Computed values

- rhombohedral AlAsSeZn (space group #160), -1% biaxial strain in the (0001) plane: BEEF-vdW volume 23.5 Å³ per atom
- TaMo2 (space group P4/mmm): r2SCAN volume 16.3 Å³ per atom